DFT results

Calculations on a Ga atom (neighbours O at 1.81, 1.82, 1.84 and 1.92 Å; nearest metal Ga at 2.95 Å; 2.69 Å from the defect) at an O vacancy holding two H (charge +1; as unbonded H and H on metal; the missing O was bonded to 3 Ga; nearest metals Ga at 1.7 Å, Ga at 2.1 Å, Ga at 2.5 Å, Ga at 3.0 Å and Ga at 3.4 Å) in amorphous Ga-Zn oxide (Ga:Zn = 5:1) with LAK on r²SCAN geometries (remark: a learned potential made the glass; the isotropic part lacks core polarization; this form is never the stable one in HSE06) yield an isotropic ⁶⁹Ga hyperfine coupling of -36.1 MHz, a principal ⁶⁹Ga hyperfine value (smallest in size) of -35.0 MHz, a principal ⁶⁹Ga hyperfine value (middle in size) of -36.4 MHz and a principal ⁶⁹Ga hyperfine value (largest in size) of -36.9 MHz.

Calculations on a Ga atom (neighbours O at 1.80, 1.82, 1.84 and 1.85 Å; nearest metal Ga at 2.83 Å; 2.65 Å from the defect) at interstitial H (charge 0; as H on metal; nearest metals Ga at 1.8 Å, Ga at 2.2 Å, Ga at 2.6 Å, Ga at 2.8 Å and Ga at 3.4 Å) in amorphous Ga2O3 (a-Ga2O3) with LAK on r²SCAN geometries (remark: a learned potential made the glass; the isotropic part lacks core polarization; this form is never the stable one in HSE06) yield an isotropic ⁶⁹Ga hyperfine coupling of -19.9 MHz, a principal ⁶⁹Ga hyperfine value (smallest in size) of -19.4 MHz, a principal ⁶⁹Ga hyperfine value (middle in size) of -19.5 MHz and a principal ⁶⁹Ga hyperfine value (largest in size) of -20.7 MHz.

Calculations on a Ga atom (neighbours O at 1.83, 1.88 and 1.90 Å; H at 1.84 Å; nearest metal Ga at 2.75 Å; 1.64 Å from the defect) at an O vacancy holding one H (charge 0; as H on metal; the missing O was bonded to 3 Ga; nearest metals Ga at 1.6 Å, Ga at 1.9 Å, Ga at 2.1 Å, Ga at 3.6 Å and Ga at 3.6 Å) in gallium zinc oxide (amorphous, 2 Ga per 1 Zn) with HSE06 on r²SCAN geometries (remark: not checked against measurements; a learned potential made the glass; this method's Ga and In couplings were 30 to 70% too small in two measured radicals; the isotropic part lacks core polarization; this form is never the stable one in HSE06) yield an isotropic ⁶⁹Ga hyperfine coupling of 1031 MHz, a principal ⁶⁹Ga hyperfine value (smallest in size) of 989 MHz, a principal ⁶⁹Ga hyperfine value (middle in size) of 993 MHz and a principal ⁶⁹Ga hyperfine value (largest in size) of 1112 MHz.

Calculations on a Ga atom (neighbours O at 1.87, 1.90, 1.92, 2.01 and 2.02 Å; nearest metal Ga at 2.88 Å; 5.08 Å from the defect) at an O vacancy (charge +1; the missing O was bonded to 1 In, 2 Ga and 1 Zn; nearest metals Ga at 1.8 Å, In at 2.4 Å, Ga at 2.4 Å, Zn at 2.4 Å and Ga at 3.5 Å) in amorphous InGaZnO_x (In/Ga/Zn molar ratio 1/2/1) with DFT (r2SCAN) (remark: not checked against measurements; a learned potential made the glass; this method's Ga and In couplings were 30 to 70% too small in two measured radicals; the isotropic part lacks core polarization; this form is never the stable one in HSE06) yield an isotropic ⁶⁹Ga hyperfine coupling of 54.8 MHz, a principal ⁶⁹Ga hyperfine value (smallest in size) of 53.0 MHz, a principal ⁶⁹Ga hyperfine value (middle in size) of 53.2 MHz and a principal ⁶⁹Ga hyperfine value (largest in size) of 58.2 MHz.